First-principles data

compound; case; method; remark; result
TiO2(110) (rutile, clean surface); "C atom (in C2H6N; bonded to 3 H and N; one of 2 alike) of the adsorbed product of the step Hf(NMe2)4 → Hf(NMe2)3* + NMe2*, areal coverage of 0.87 per square nanometer"; PBEsol ΔSCF on r2SCAN+rVV10 geometries; "not checked against measurements; the product may have lower forms"; core-level C 1s binding-energy shift (relative to C bonded to 3 H and N in gaseous Hf(NMe2)4, a mean over 8 such atoms) 0.26 eV
bare Ru(0001); "C atom (in C2H6N; bonded to 3 H and N; one of 2 alike) of reacted Ta(NMe2)5 (split into C8H24N4Ta (on Ru) and C2H6N (on Ru)), coverage 0.99 per nm²"; PBEsol ΔSCF on r2SCAN+rVV10 geometries; "not checked against measurements; other products may be lower"; core-level C 1s binding-energy shift (relative to C bonded to 3 H and N in gaseous Ta(NMe2)5, after adding the adsorbate-free surface's work function) -0.19 eV
(OH + H)/Si(100)-(2×1) (one pair per dimer, all OH on one side of the row); "C atom (in a molecule with no bond to the surface; bonded to 2 O and C) of intact adsorbed CF3COOH, areal coverage of 0.85 per square nanometer"; HSE06 ΔSCF on r2SCAN+rVV10 geometries; "not checked against measurements; the surface is metastable, as it has a lower form; at best metastable, as a reacted form is lower; less sure, as electrons probably drifted into a level that the hole pulls down; a charge-transfer final state, so the main line may lie higher"; core-level C 1s binding-energy shift (relative to C bonded to 2 O and C in gaseous CF3COOH) -3.03 eV
bare AlN(10-10); "C atom (bonded to 2 F and 2 C; one of 4 alike) of intact adsorbed octafluorocyclobutane, coverage 1.08 per nm²"; PBEsol ΔSCF on r2SCAN+rVV10 geometries; "not checked against measurements; less sure, as electrons probably drifted into a level that the hole pulls down"; core-level C 1s binding-energy shift (relative to C bonded to 2 F and 2 C in gaseous C4F8) -0.81 eV
Mo(110) with half a monolayer of O adsorbed at three-fold hollows in a (2×1) pattern; "C atom (in C12H27HfO3; bonded to 3 H and C; one of 9 alike) of reacted Hf(OtBu)4 (split into C12H27HfO3 (on O) and C4H9O (on Mo)), areal coverage of 0.55 per square nanometer"; PBEsol ΔSCF on r2SCAN+rVV10 geometries; "not checked against measurements; other products may be lower"; core-level C 1s binding-energy shift (relative to C bonded to 3 H and C in gaseous Hf(OtBu)4, after adding the adsorbate-free surface's work function) -0.32 eV
4H-SiC; As(Si)–V(Si) pair, 4H polytype, charge -3, on the Si site with 4 C at 1.88 to 1.89 Å and the Si site with 4 C at 1.89 to 1.90 Å, atom: C with 2 Si at 1.79 Å and 1 As at 1.82 Å, 1.8 Å from the defect; r2SCAN ΔSCF; such values missed their lab check; "core-level C 1s binding-energy shift (relative to the same site in the perfect crystal) -2.08 eV; core-level C 1s binding-energy shift (relative to the mean over C's sites in the perfect crystal) -2.10 eV; initial-state part of the C 1s shift (relative to the same site in the perfect crystal) -1.85 eV; final-state (screening) part of the C 1s shift (relative to the same site in the perfect crystal) -0.23 eV"
hydroxylated (-111) face of monoclinic-phase HfO2 bearing 2.3 terminal and 2.3 bridging OH groups per square nanometer; "C atom (in COS; bonded to O and S, and to O of the surface) of reacted COS (turned into CHO2S (with OH from the slab, on Hf)), areal coverage of 0.76 per square nanometer"; r2SCAN ΔSCF on r2SCAN+rVV10 geometries; "not checked against measurements; other products may be lower; less sure, as electrons probably drifted into a level that the hole pulls down"; "core-level C 1s binding-energy shift (relative to C bonded to O and S in gaseous COS) -1.20 eV; final-state (screening) part of the C 1s shift (relative to C bonded to O and S in gaseous COS) -2.04 eV"
SiO2 on 4H-SiC(0001) and (000-1) (model 3); "C atom (bonded to 1 H at 1.10 Å and 3 Si at 1.92 to 1.97 Å; bonded to the added H; 3.8 Å into the 4H-SiC from the interface at the Si face (0001) of 4H-SiC) at interstitial H (charge +1; 4.5 Å into the 4H-SiC from the interface at the Si face (0001) of 4H-SiC) in a stack"; HSE06 ΔSCF; "atoms' shifts narrowly missed their lab check; one small model of the interface"; core-level C 1s binding-energy shift (relative to the same atom without the defect) 1.71 eV
bare Rh(111) slab; "C atom (bonded to N and 2 C, and to Rh of the surface; one of 2 alike) of intact adsorbed benzotriazole, areal coverage of 1.01 per square nanometer"; RPBE ΔSCF on r2SCAN+rVV10 geometries; not checked against measurements; core-level C 1s binding-energy shift (relative to C bonded to N and 2 C in gaseous benzotriazole, a mean over 2 such atoms, after adding the adsorbate-free surface's work function) -1.05 eV
bare, unpassivated (110) RuAl; "C atom (bonded to H and 2 C, and to Al and Ru of the surface; one of 2 alike) of intact adsorbed RuCp2, areal coverage of 1.00 per square nanometer"; r2SCAN ΔSCF on r2SCAN+rVV10 geometries; "not checked against measurements; partly dissociated, with a bond stretched by over 18%; at best metastable, as a reacted form is lower"; "core-level C 1s binding-energy shift (relative to C bonded to H, 2 C and Ru in gaseous RuCp2, after adding the adsorbate-free surface's work function) -0.94 eV; initial-state part of the C 1s shift (relative to C bonded to H, 2 C and Ru in gaseous RuCp2, after adding the adsorbate-free surface's work function) 1.63 eV; final-state (screening) part of the C 1s shift (relative to C bonded to H, 2 C and Ru in gaseous RuCp2, after adding the adsorbate-free surface's work function) -2.57 eV"
clean (10-10) surface of wurtzite ZnO; "C atom (in C2H6N; bonded to 3 H and N; one of 2 alike) of the adsorbed product of the step SiH(NMe2)3 → SiH(NMe2)2* + NMe2*, areal coverage of 0.75 per square nanometer"; r2SCAN ΔSCF on r2SCAN+rVV10 geometries; "not checked against measurements; the product may have lower forms"; "core-level C 1s binding-energy shift (relative to C bonded to 3 H and N in gaseous SiH(NMe2)3) -1.00 eV; initial-state part of the C 1s shift (relative to C bonded to 3 H and N in gaseous SiH(NMe2)3) 0.25 eV; final-state (screening) part of the C 1s shift (relative to C bonded to 3 H and N in gaseous SiH(NMe2)3) -1.25 eV"
bare, unpassivated (100) TiN; "C atom (in C9H24N3Zr; bonded to 3 H and N; one of 3 alike) of the adsorbed product of the step Zr(NEtMe)4 → Zr(NEtMe)3* + NEtMe*, areal coverage of 0.86 per square nanometer"; RPBE ΔSCF on r2SCAN+rVV10 geometries; "not checked against measurements; the product may have lower forms; the hole is probably overscreened in this small cell"; core-level C 1s binding-energy shift (relative to C bonded to 3 H and N in gaseous Zr(NEtMe)4, a mean over 4 such atoms, after adding the adsorbate-free surface's work function) -1.47 eV
bare, unpassivated (110) GaAs; "C atom (bonded to 3 H and C; one of 2 alike) of intact adsorbed iPrOH, areal coverage of 0.74 per square nanometer"; HSE06 ΔSCF on r2SCAN+rVV10 geometries; not checked against measurements; core-level C 1s binding-energy shift (relative to C bonded to 3 H and C in gaseous iPrOH, a mean over 2 such atoms) -0.42 eV
α-cristobalite SiO2(101) with 4.9 single silanols per nm²; "C atom (in C12H14O3Y; bonded to H, O, 2 C and Y) of the adsorbed product of the step O-Y(MeCp)2* + O3 → O-Y(MeCp)(MeCpO3)* (earlier: Y(MeCp)3 binds at O-H and loses MeCp as MeCpH), coverage 0.61 per nm²"; HSE06 ΔSCF on r2SCAN+rVV10 geometries; "not checked against measurements; the product may have lower forms"; core-level C 1s binding-energy shift (relative to C bonded to H, 2 C and Y in gaseous Y(MeCp)3, C-C 1.41 Å, C-Y 2.72 Å) 2.36 eV
CoSi2(111) without adsorbates, its outer trilayer consisting of one Co plane between two Si planes; "C atom (bonded to 3 H and N; one of 8 alike) of intact adsorbed Zr(NMe2)4, areal coverage of 0.91 per square nanometer"; PBEsol ΔSCF on r2SCAN+rVV10 geometries; not checked against measurements; core-level C 1s binding-energy shift (relative to C bonded to 3 H and N in gaseous Zr(NMe2)4, a mean over 8 such atoms, after adding the adsorbate-free surface's work function) -0.26 eV
bare, unpassivated (110) InP; "C atom (bonded to 3 H and Si; one of 2 alike) of intact adsorbed SiMe2(NMe2)2, areal coverage of 0.68 per square nanometer"; PBEsol ΔSCF on r2SCAN+rVV10 geometries; not checked against measurements; core-level C 1s binding-energy shift (relative to C bonded to 3 H and Si in gaseous SiMe2(NMe2)2) -0.15 eV
bare (0001) face of beta-Si3N4; "C atom (in C8H21N2Si; bonded to 2 H, C and N; one of 4 alike) of reacted SiH2(NEt2)2 (split into C8H21N2Si (on N and Si) and H (on Si)), areal coverage of 0.67 per square nanometer"; r2SCAN ΔSCF on r2SCAN+rVV10 geometries; "not checked against measurements; the surface is metastable, as it has a lower form; other products may be lower"; "core-level C 1s binding-energy shift (relative to C bonded to 2 H, N and C in gaseous SiH2(NEt2)2) 0.62 eV; initial-state part of the C 1s shift (relative to C bonded to 2 H, N and C in gaseous SiH2(NEt2)2) 1.89 eV; final-state (screening) part of the C 1s shift (relative to C bonded to 2 H, N and C in gaseous SiH2(NEt2)2) -1.27 eV"
hydroxylated bixbyite In2O3(111), with 3.4 bridging OH per nm²; "C atom (in C5HF6O2; bonded to 3 F and C; C-F 1.32 to 1.35 Å, C-C 1.55 Å) of reacted hexafluoroacetylacetone (enol) (split into C5HF6O2 (on In) and H (on O)), coverage 0.56 per nm²"; HSE06 ΔSCF on r2SCAN+rVV10 geometries; "not checked against measurements; other products may be lower; less sure, as electrons probably drifted into a level that the hole pulls down"; core-level C 1s binding-energy shift (relative to C bonded to 3 F and C in gaseous Hhfac, 1.34, 1.34, 1.34 and 1.52 Å from its heavy neighbours) -2.30 eV
clean monoclinic ZrO2(-111) slab; "C atom (in C3H5O2; bonded to 2 O and C) of reacted EtCOOH (split into C3H5O2 (on Zr) and H (on O)), areal coverage of 0.75 per square nanometer"; r2SCAN ΔSCF on r2SCAN+rVV10 geometries; "not checked against measurements; other products may be lower; less sure, as electrons probably drifted into a level that the hole pulls down"; "core-level C 1s binding-energy shift (relative to C bonded to 2 O and C in gaseous EtCOOH) -1.32 eV; final-state (screening) part of the C 1s shift (relative to C bonded to 2 O and C in gaseous EtCOOH) -1.94 eV"
hydroxyl-terminated bixbyite Y2O3(111) with 3.1 bridging OH groups per square nanometer; "C atom (in C2H6Al; bonded to 3 H and Al; C-Al 1.99 Å) of the adsorbed product of the step O-H* + AlMe3 → O-AlMe2* + CH4, areal coverage of 0.52 per square nanometer"; HSE06 ΔSCF on r2SCAN+rVV10 geometries; "not checked against measurements; the product may have lower forms"; core-level C 1s binding-energy shift (relative to C bonded to 3 H and Al in gaseous AlMe3) -1.97 eV
hydroxylated β-Ga2O3(010) (5.8 terminal OH/nm², 5.8 bridging OH/nm²); "C atom (in C2H6Al; bonded to 3 H and Al; C-Al 1.99 Å) of the adsorbed product of the step O-H* + AlMe3 → O-AlMe2* + CH4, areal coverage of 0.73 per square nanometer"; HSE06 ΔSCF on r2SCAN+rVV10 geometries; "not checked against measurements; the product may have lower forms"; core-level C 1s binding-energy shift (relative to C bonded to 3 H and Al in gaseous AlMe3) -1.51 eV
structurally distorted (100)-oriented cubic TaN with a bare surface; "C atom (in C5H7O; bonded to 3 H and C; one of 2 alike) of reacted acetylacetone (enol) (split into C5H7O (on Ta) and OH (on Ta)), areal coverage of 0.65 per square nanometer"; PBEsol ΔSCF on r2SCAN+rVV10 geometries; "not checked against measurements; the thin slab distorts; the surface is metastable, as it has a lower form; the slab is probably too thin, so it may be 0.4 eV off; other products may be lower"; core-level C 1s binding-energy shift (relative to C bonded to 3 H and C in gaseous Hacac, a mean over 2 such atoms, after adding the adsorbate-free surface's work function) -2.84 eV
bare Cu(100) slab; "C atom (in C5H5Mg; bonded to H, 2 C and Mg; one of 5 alike) of reacted MgCp2 (split into C5H5Mg (on Cu) and C5H5 (on Cu)), areal coverage of 0.99 per square nanometer"; RPBE ΔSCF on r2SCAN+rVV10 geometries; "not checked against measurements; other products may be lower; a charge-transfer final state, so the main line may lie higher"; core-level C 1s binding-energy shift (relative to C bonded to H, 2 C and Mg in gaseous MgCp2, after adding the adsorbate-free surface's work function) -1.05 eV
amorphous Al2O3 with 7.2 OH per nm²; "C atom (in a molecule with no bond to the surface; bonded to H, 2 C and Pt; one of 4 alike) of intact adsorbed Pt(MeCp)Me3, coverage 0.90 per nm²"; PBEsol ΔSCF on r2SCAN+rVV10 geometries; "not checked against measurements; one small patch, and a learned potential made the glass; the surface is metastable, as it has a lower form"; core-level C 1s binding-energy shift (relative to C bonded to H, 2 C and Pt in gaseous Pt(MeCp)Me3, a mean over 4 such atoms) -0.84 eV